Computed values

B1WC run on Br (I4/m) finished: theoretical smallest direct gap = 2.771 eV